DFT results

Formula  Space group  Case  Theory  Remark  Surface energy [J/m²]
Ba1 Ca1 Pb1  P4/nmm  (101) facet, 4.4 Å film  rev-vdW-DF2  -  0.55
Cr2 Ga1 Se8 V2  Imm2  (110) facet, 10.1 Å film  CHGNet 0.3.0 (machine-learned potential)  -  0.14
Ca2 Ge1 Zn3  Pmc21  (010) facet, 7.7 Å film  vdW-DF2  doubtful: it includes the strain energy of another functional's geometry  0.71
CoAl  P3m1  (11-20) surface, 8.0 Å film  DFT-PBEsol  -  1.81
LiIO3  P63  (10-10) surface, 14.0 Å film  DFT-PBEsol  -  0.47
N1 S1 Zr4  I41md  (110) facet, 8.4 Å film  r²SCAN+SOC  doubtful: it includes the strain energy of another functional's geometry  1.88
purple plague (AuAl2)  Fm-3m  (311) facet, 9.1 Å film  PBEsol+D3  doubtful: it includes the strain energy of another functional's geometry  1.94
Bi1 Nb1 Zr3  C2/m  (001) facet, 11.0 Å film  DFT-r2SCAN  -  0.76
V5Ni  Cmmm  (010) surface, 18.1 Å film  DFT-PBEsol  -  3.17
SrMgPd2Ga  I-4m2  (100) surface, 6.3 Å film  HISS+SOC  doubtful: it includes the strain energy of another functional's geometry  0.91
Ca1 Nb1 Rh2  P4/mmm  (110) facet, 4.4 Å film  r²SCAN+D3(BJ)  -  1.61
AuSnSbTe3  P21/m  (010) surface, 6.4 Å film  DFT-PBEsol  -  0.31
Hf1 La2 Pt2 Zr1  Ibam  (001) facet, 4.7 Å film  DFT-HSE06  doubtful: it includes the strain energy of another functional's geometry  1.19
Al2 Cu2 Pt1  P3m1  (11-20) facet, 4.1 Å film  MACE-MPA-0 (machine-learned potential)  -  1.13
Ag4 Cu1  P4/mmm  (110) facet, 8.1 Å film  r²SCAN+D3(BJ)  -  1.46
Rh5 W1  Amm2  (010) facet, 5.4 Å film  PET-MAD-S 1.6 (machine-learned potential)  -  2.92
Cr1 I6 Li1 Rb2  P-3m1  (10-10) facet, 6.8 Å film  PET-OMat-S (machine-learned potential)  -  0.04
CaLa2ThN4  I4/mmm  (100) surface, 10.2 Å film  DFT-HSE06  -  0.65
tetragonal sodium borohydride  P42/nmc  (110) facet, 9.0 Å film  DFT-HSE06  -  0.09
Ag2 Ca2 Ge2 La1  R-3m  (11-20) facet, 4.6 Å film  PET-OMat-S (machine-learned potential)  -  0.59
Ti4Al3  P63/m  (0001) surface, 9.0 Å film  DFT-PBEsol  -  1.92
Sc1 Te1 Zr1  P4/nmm  (101) facet, 10.9 Å film  DFT-r2SCAN  -  1.50
Ir1 Ni3  P4/mmm  (110) facet, 9.2 Å film  DFT-r2SCAN  -  2.55
Ca1 Ir2 Sc1 Ta1  I-4m2  (100) facet, 6.5 Å film  r²SCAN+rVV10  -  1.88